r²SCAN+rVV10 run on polar Pca2₁ phase of Hf₀.₅Zr₀.₅O₂ with 3.12 cat.% Zn and compensating vacancies on 1.56% of O sites, on a (111) polar-phase template at +2% epitaxial strain, in its own energetically favored orientation, one Zr₁₆Hf₁₅ZnO₆₃ quasirandom configuration finished: effective coordination number (ECN) of Zn = 5.0, average first-shell bond length of Zn = 2.100 Å, effective coordination number (ECN) of Hf = 6.6, average first-shell bond length of Hf = 2.137 Å, effective coordination number (ECN) of Zr = 6.5, average first-shell bond length of Zr = 2.151 Å